Computed values

lithium zirconium nitride Li₂ZrN₂ (P-3m1, no. 164), gap: HSE06, wavelength: 589, thickness: 500 by an independent-particle absorption spectrum (r²SCAN, shifted to HSE06's gap) → theoretical absorption onset relative to the band gap 0.77 eV, real refractive index (589 nm) 2.69, optical anisotropy Δn (589 nm) 0.343
chalcostibite CuSbS2 (Pnma), gap: HSE06, wavelength: 589, thickness: 500 by an independent-particle absorption spectrum (r²SCAN+rVV10, shifted to HSE06's gap) → theoretical absorption onset relative to the band gap 0.11 eV, real refractive index (589 nm) 4.05, optical anisotropy Δn (589 nm) 0.211
YCrO3 (Pnma) by an independent-particle absorption spectrum (r²SCAN, shifted to HSE06's gap) → theoretical absorption onset relative to the band gap 0.23 eV, optical anisotropy Δn (589 nm) 0.038, real refractive index (589 nm) 2.13
CuAlGeSe₄ (I-4, no. 82) by an independent-particle absorption spectrum (r²SCAN+rVV10, shifted to HSE06's gap) → theoretical absorption onset relative to the band gap 0.14 eV, optical anisotropy Δn (589 nm) 0.187, real refractive index (589 nm) 3.28
lanthanum platinum oxide La₂PtO₄ (Cmce, no. 64), gap: HSE06, wavelength: 193, thickness: 500 by an independent-particle absorption spectrum (r²SCAN, shifted to HSE06's gap) → theoretical absorption onset relative to the band gap 0.70 eV, real refractive index (193 nm) 2.79, optical anisotropy Δn (193 nm) 0.197
magnesium mercury cadmium selenide Mg₂HgCdSe₄ (I-42m, no. 121) by an independent-particle absorption spectrum (r²SCAN+rVV10, shifted to HSE06's gap) → theoretical absorption onset relative to the band gap 0.04 eV, optical anisotropy Δn (589 nm) 0.035, real refractive index (589 nm) 2.71
CdAlSbTe (R3m, no. 160) by an independent-particle absorption spectrum (r²SCAN, shifted to HSE06's gap) → theoretical absorption onset relative to the band gap 0.09 eV, optical anisotropy Δn (589 nm) 0.042, real refractive index (589 nm) 3.40
SiTeS (P2₁/c, no. 14) by an independent-particle absorption spectrum (r²SCAN+rVV10, shifted to HSE06's gap) → theoretical absorption onset relative to the band gap 0.14 eV, optical anisotropy Δn (589 nm) 0.360, real refractive index (589 nm) 2.66